First-principles data

Eu(PF6)F (R3) was studied in r²SCAN+rVV10 (remark: the magnetic order is undecided), where its largest atomic moment equals 6.80 μB, its magnetisation equals 0.75 T and its lead of parallel spins over the best other order equals 0.0 meV per magnetic atom.

Within r²SCAN+U, FeHfF6 (P-1) (remark: the magnetic order is undecided) is found to have a largest atomic moment of 3.49 μB, a magnetisation of 0.38 T and a lead of parallel spins over the best other order of -6 meV per magnetic atom.

FePdCl4 (C2/c) was studied in r²SCAN+U (remark: the magnetic order is undecided), where its largest atomic moment equals 3.62 μB, its magnetisation equals 0.00 T and its lead of parallel spins over the best other order equals 0.0 meV per magnetic atom.

Within DFT (r2SCAN), monoclinic CuMnO5P (C2/c) (remark: the magnetic order is undecided) is found to have a largest atomic moment of 3.30 μB, a magnetisation of 0.40 T and a lead of parallel spins over the best other order of -29 meV per magnetic atom.